Calculated properties

Q: What does PET-OMAD-S (machine-learned potential) give for orthorhombic Mo1 Nb1 W1 [Fmm2, orthorhombic]?
A: The volume per atom is 16.1 Å³ per atom.

Task: estimate the r²SCAN+D3(BJ) result for a two-dimensional crystal of β-PbO (3 layers).
Answer: ⟨dNN⟩ 2.230 Å, height difference Δz between the highest and lowest atoms 14.66 Å and mean interlayer spacing ⟨d⟩ 5.969 Å

Task: estimate the HSE06@PBE result for the (10-10) face of wurtzite SiC (10.7 Å film, hydrogen-capped).
Answer: electron affinity (EA) 1.80 eV

Task: estimate the PET-OMat-S (machine-learned potential) result for triclinic Al10 In1 N12 Y1 [P-1, triclinic].
Answer: S-wave velocity of the polycrystalline material 5.686 km s⁻¹ and Debye temperature derived from elastic moduli 886.9 K

Task: estimate the GGA-PBE result for the (10-10) face of hexagonal ordered Ge0.75Si0.25 [P63mc, hexagonal] (13.9 Å film, hydrogen-capped).
Answer: E_vac − E_VBM 4.38 eV

Task: estimate the PET-MAD-S 1.6 (machine-learned potential) result for the (001) face of monoclinic Ti1 W1 [P21/m, monoclinic] (5.1 Å film).
Answer: surface formation energy 2.81 J/m2

Task: estimate the GGA-PBEsol result for Li substituting for Cu (next to 8 Al and 3 Co) in CoNiCu2Al6 [P3m1] (1 in 6).
Answer: lattice parameter a 4.048 Å, lattice constant c 9.842 Å, average of the 11 shortest interatomic distances from the doping site 2.585 Å and change in average atomic volume 0.579 %

Q: What does DFT-LDA give for a Ga substitutional on Al (Ga_Al) (next to 8 Al and 4 Cu) in triclinic Al5 Cu2 [P-1, triclinic] (1 in 25)?
A: The energy of substitution is 0.17 eV.